Calculated properties

## GaPdBa (space group P2₁3, no. 198)
DFT (r2SCAN) results
Ba 5p PDOS per atom integrated over occupied states: 6.0
DOS-weighted average of E − EF over occupied Ba 5p states: -13.95 eV
Pd 4d PDOS per atom integrated over occupied states: 9.4
DOS-weighted average of E − EF over occupied Pd 4d states: -3.14 eV
Ga 4s PDOS per atom integrated over occupied states: 1.5
DOS-weighted average of E − EF over occupied Ga 4s states: -6.08 eV

## Co₂ZrSc₂ (space group P4/mbm, no. 127)
DFT (r2SCAN) results
magnetization M: 0.0 μB per atom

## AuY₂Ge (space group Amm2, no. 38)
DFT (r2SCAN) results
Ge 4p PDOS per atom integrated over occupied states: 3.4
DOS-weighted average of E − EF over occupied Ge 4p states: -2.23 eV

## Pd₂LaSrSb₂ (space group P6₃/mmc, no. 194)
r2SCAN+rVV10 results
intensity reflection coefficient at 450 nm: 39 %
intensity reflection coefficient at 550 nm: 41 %
intensity reflection coefficient at 633 nm: 43 %
intensity reflection coefficient at 650 nm: 43 %

## Mg4In5Ga (space group P4/mmm)
DFT (r2SCAN) results
volume per atom: 23 A^3/atom

## Sn₂Ag₂Sr₂Ba (space group R3̄m, no. 166)
DFT (r2SCAN) results
average Bader charge of Ba: 1.32 e
average Bader charge of Sr: 1.27 e
average Bader charge of Ag: -0.65 e
average Bader charge of Sn: -1.29 e

## Ba₂AsN₂ (space group C2/m, no. 12)
r2SCAN+rVV10 results
volume per atom: 27 A^3/atom

## Cu₅Sc₄Sr (space group P4/mmm, no. 123)
DFT (r2SCAN) results
Sc 3d PDOS per atom integrated over occupied states: 2.0
DOS-weighted average of E − EF over occupied Sc 3d states: -1.85 eV
Cu 3d PDOS per atom integrated over occupied states: 9.7
DOS-weighted average of E − EF over occupied Cu 3d states: -3.26 eV